First-principles data

## MgFe$_3$AlZrO$_9$ [#158]
DFT-r2SCAN results
largest atomic magnetic moment: 3.62 μB
saturation magnetization: 0.00 T
min(E$_{non}$-FM) − E$_{FM}$: -334 meV per magnetic atom